Calculated properties

We ran LDA on a (100)-oriented surface of orthorhombic La2YNi [Pnma] (10.4 Å thin film) (remark: doubtful: it includes the strain energy of another functional's geometry) and found that its surface energy is 1.2 J/m2.